Calculated properties

Within HSE06-D3(BJ) on r²SCAN+rVV10 geometries, a bilayer of WSSe (S-W-Se from the bottom) on WSSe (Se-W-S from the bottom) in AbA AbA stacking (at -2% biaxial strain, sites lettered from the bottom, anions in capitals) (remark: not checked against measurements; sensitive to the layer spacing, which this method didn't relax) is found to have a relative stacking energy (AbA BcB set to zero) of 127.07 meV per unit cell.